Task: estimate the r2SCAN+SOC result for delafossite AgRhO2 in R-3m, rhombohedral.
Answer: valence-band spin splitting 0.00 meV, valence-band spin-splitting coefficient α 0.00 eV Å, spin splitting of the conduction band 0.00 meV and spin-splitting parameter α of the conduction band 0.00 eV Å

Task: estimate the r2SCAN+SOC result for C16H22STi in P-1, triclinic.
Answer: valence-band spin splitting 0.00 meV, valence-band spin-splitting coefficient α 0.00 eV Å, spin splitting of the conduction band 0.00 meV and spin-splitting parameter α of the conduction band 0.00 eV Å

Task: estimate the r2SCAN+SOC result for Na8As2S in C2/m, monoclinic.
Answer: valence-band spin splitting 0.00 meV, valence-band spin-splitting coefficient α 0.00 eV Å, spin splitting of the conduction band 0.00 meV and spin-splitting parameter α of the conduction band 0.00 eV Å

Q: What does r2SCAN+SOC give for SrY2S4 in Pnma?
A: The valence-band spin splitting is 0.00 meV, the valence-band spin-splitting coefficient α is 0.00 eV Å, the spin splitting of the conduction band is 0.00 meV and the spin-splitting parameter α of the conduction band is 0.00 eV Å.